PBE+D3(BJ) gives Al3BiGaSb3 in Pmm2 (remark: doubtful: it includes the strain energy of another functional's geometry) an energy of mixing from Ga4Sb3Bi and Al4Sb3Bi in the Pmm2 structure of 5.408 meV/atom.